DFT results

Within harmonic transition-state theory on RPBE//rev-vdW-DF2, the Ir(111) surface reaction cyclo[CH2CH2CHCHCH]* → HCp* + H* (HCp = cyclopentadiene) is found to have a log10 of the forward rate coefficient in s⁻¹ at 200 °C of 8.4, a log10 of the forward rate coefficient in s⁻¹ at 300 °C of 9.2, a log10 of the forward rate coefficient in s⁻¹ at 400 °C of 9.7 and a log10 of the reverse rate coefficient in s⁻¹ per surface site at 300 °C, for unit coverages of the reacting species of 5.7.

Within HSE06, N on Te's site in free-standing monolayer GaTe (remark: such sites, shapes and spins missed their lab check) is found to have a spin magnetic moment per supercell, charge state -1 of 0.0 μ_B, a d_NN(N–Ga), q = -1 of 1.91 Å and a net atomic charge of N from Bader analysis, charge state -1 of -1.56 e.

Within transition-state theory on r²SCAN+rVV10, the reaction HfCp(NMe2)3 → C11H22HfN3* + H* (by C-H scission; HfCp(NMe2)3 = (cyclopentadienyl)tris(dimethylamido)hafnium) at a full inhibitor layer of C6H6 (bound by C6H6 → C6H5* + ½ H2; 2.7 per nm²) on bare (110) face of tungsten (1.48 nm² cell, gas at 10 Pa) (remark: not checked against measurements; a product has no bond to the surface, and might desorb; with estimated vibrations) is found to have a decadic logarithm of the reverse reaction rate constant, k in s⁻¹, at 250 °C of 8.0.

an isolated Co adatom on Cu(100) whose top layer contains In at a fraction of 1/4 was studied in transition-state theory on RPBE with r²SCAN+rVV10's prefactor (remark: not checked against measurements; the adatom is metastable, as it's lower once it enters or rearranges the surface; the added element's arrangement is assumed), where its hopping rate per path in the easiest direction at 25 °C equals 7600 s⁻¹, its hopping rate per path in the easiest direction at 100 °C equals 450000 s⁻¹, its hopping rate per path in the easiest direction at 250 °C equals 4.7e+07 s⁻¹ and its hopping rate per path in the easiest direction at 400 °C equals 6.2e+08 s⁻¹.

Within r²SCAN+rVV10, the reaction O-H* + Hf(NEtMe)4 → O-Hf(NEtMe)3* + HNEtMe (first ligand exchange) on hydroxylated monoclinic ZrO2(001), with 7.5 bridging OH per nm² (1.07 nm² cell) (remark: crowded by its periodic images) is found to have an outward dipole change Δμ per cell (TS − initial surface) of 0.40 e Å.

Within rev-vdW-DF2 on r²SCAN+rVV10 geometries, single Zr adatom on a free-standing pristine 1H-MoSe2 monolayer (remark: not checked against measurements; assumes that the spin changes freely; a lower state that displaces an atom of the sheet isn't counted) is found to have a permeation barrier across the sheet, referenced to the lowest-energy site of 1.02 eV.

one Mo atom on free-standing monolayer 1H-NbS2 with one S vacancy in the upper face (where it lands from below) was studied in rev-vdW-DF2, where its Bader charge of Mo equals 0.83 e, its Hirshfeld spin moment of Mo equals 0.00 μ_B, its net spin magnetization equals 0 μ_B, its shortest Mo–S distance d_min equals 2.24 Å and its shortest Mo–Nb distance d_min equals 2.81 Å.

A C atom (in C5H9O2; bonded to H, O and 2 C) of reacted acetylacetone (enol) (turned into C5H9O2 (with H from the slab, on Si)) on H–Si(100)(2×1) with one Si–H bond per dimer atom (coverage 0.85 per nm²) was studied in r²SCAN ΔSCF on r²SCAN+rVV10 geometries (remark: other products may be lower), where its C 1s XPS binding energy referred to the vacuum level of the surface before adsorption and calibrated to a single measured peak equals 290.96 eV.